## (111)-oriented TiN terminated by a full monolayer of fluorine instead of the next plane of nitrogen, tetrakis(dimethylamido)hafnium adsorbed, 0.93 nm² cell, gas at 10 Pa
transition-state theory on rev-vdW-DF2//r2SCAN+rVV10 results
remark: not checked against measurements
log10 θ_eq of the intact molecule at 250 °C, neglecting reactions: -11.4

## amorphous HfO₂ with 6.7 OH/nm², bis(ethylbenzene)molybdenum adsorbed, 1.19 nm² cell, gas at 10 Pa
transition-state theory on rev-vdW-DF2//r2SCAN+rVV10 results
remark: not checked against measurements; crowded by its periodic images; one patch of a glass that a learned potential made
log10 θ_eq of the intact molecule at 250 °C, neglecting reactions: -3.7